First-principles data

compound	system	functional	remark	direction-averaged optical permittivity
P21/c monoclinic phase of HfO₂ with Ga dopants on 12.5% of cation sites and Nb co-dopants on 12.5%	zero external stress, random alloy modelled by one Hf₂₄Ga₄Nb₄O₆₄ SQS	LDA	not checked against measurements	5.22
Nd-doped polar orthorhombic HfO₂ (Pca2₁) with Nd on 12.5% of cation sites and charge-compensating vacancies on 3.12% of O sites	zero external stress, random alloy modelled by one Hf₂₈Nd₄O₆₂ SQS	PBEsol	not checked against measurements; the polar phase is strongly distorted	5.04
tetragonal (P42/nmc) HfO2 with Gd on 6.25% of the cation sites and compensating vacancies on 1.56% of the O sites	clamped to the polar phase's (111) plane at +2% biaxial strain, in its own lowest orientation, one quasi-random Hf30Gd2O63 cell	r²SCAN+rVV10	not checked against measurements; the tetragonal cell is distorted, and is tetragonal only on average	4.66
charge-compensated Li-doped tetragonal ZrO₂ (P42/nmc) with Li on 6.25% of cation sites and vacancies on 4.69% of O sites	zero external stress, random alloy modelled by one Zr₃₀Li₂O₆₁ SQS	LDA	not checked against measurements; the tetragonal cell is distorted, and is tetragonal only on average	5.31
charge-compensated Mg-doped tetragonal ZrO₂ (P42/nmc) with Mg on 3.12% of cation sites and vacancies on 1.56% of O sites	coherent with the (111) plane of the polar phase at +3% biaxial strain, in its own most stable orientation, one SQS supercell (Zr₃₁MgO₆₃)	r²SCAN+rVV10	not checked against measurements; the tetragonal cell is distorted, and is tetragonal only on average	4.94
monoclinic (P21/c) Hf0.5Zr0.5O2 with Zn on 3.12% of the cation sites and compensating vacancies on 1.56% of the O sites	stress-free, one quasi-random Zr16Hf15ZnO63 cell	r2SCAN	not checked against measurements	4.66
tetragonal (P42/nmc) Hf0.5Zr0.5O2 with La on 6.25% of the cation sites, Si on 3.12% of the cation sites and compensating vacancies on 1.56% of the O sites	stress-free, one quasi-random Zr15Hf14La2SiO63 cell	LDA	not checked against measurements	5.29
charge-compensated Gd-doped tetragonal Hf₀.₅Zr₀.₅O₂ (P42/nmc) with Gd on 18.8% of cation sites and vacancies on 4.69% of O sites	zero external stress, random alloy modelled by one Hf₁₃Zr₁₃Gd₆O₆₁ SQS	r²SCAN+rVV10	not checked against measurements; the tetragonal cell is distorted, and is tetragonal only on average; nearer to cubic than to tetragonal	4.76
P42/nmc Hf₀.₅Zr₀.₅O₂ containing 6.25 cation% La, 3.12 cation% Ti and compensating vacancies on 1.56% of O sites	zero external stress, random alloy modelled by one Zr₁₅Hf₁₄La₂TiO₆₃ SQS	HSE06	not checked against measurements; the tetragonal cell is distorted, and is tetragonal only on average	4.55
P21/c monoclinic phase of HfO₂ with Y dopants on 12.5% of cation sites and Ta co-dopants on 12.5%	zero external stress, random alloy modelled by one Hf₂₄Y₄Ta₄O₆₄ SQS	PBEsol	not checked against measurements	5.02
tetragonal (P42/nmc) Hf0.5Zr0.5O2 with Ga on 12.5% of the cation sites and Ta on 12.5% of the cation sites	stress-free, one quasi-random Hf12Zr12Ga4Ta4O64 cell	LDA	not checked against measurements; the tetragonal cell is distorted, and is tetragonal only on average; the cell is held, and may deform if free	5.36
P21/c monoclinic phase of ZrO₂ with Y dopants on 3.12% of cation sites and Ta co-dopants on 3.12%	zero external stress, random alloy modelled by one Zr₃₀YTaO₆₄ SQS	r²SCAN+rVV10	not checked against measurements	4.89
tetragonal (P42/nmc) ZrO2 with Y on 6.25% of the cation sites, Gd on 6.25% of the cation sites and compensating vacancies on 3.12% of the O sites	stress-free, one quasi-random Zr28Y2Gd2O62 cell	PBEsol	not checked against measurements	5.40
charge-compensated Ba-doped tetragonal HfO₂ (P42/nmc) with Ba on 9.38% of cation sites and vacancies on 4.69% of O sites	zero external stress, random alloy modelled by one Hf₂₉Ba₃O₆₁ SQS	r²SCAN+rVV10	not checked against measurements; the tetragonal cell is distorted, and is tetragonal only on average	4.63
HfO₂ in the tetragonal P42/nmc phase with 3.12% anion-site N substitution and compensating vacancies on 1.56% of the O sites	pseudomorphic to the polar phase's (111) plane biaxially strained by +2%, adopting its own minimum-energy orientation, Hf₃₂O₆₁N₂ cell	r2SCAN	not checked against measurements; the tetragonal cell is distorted, and is tetragonal only on average	4.78
charge-compensated Ba-doped tetragonal HfO₂ (P42/nmc) with Ba on 3.12% of cation sites and vacancies on 1.56% of O sites	zero external stress, random alloy modelled by one Hf₃₁BaO₆₃ SQS	LDA	not checked against measurements; the tetragonal cell is distorted, and is tetragonal only on average	5.17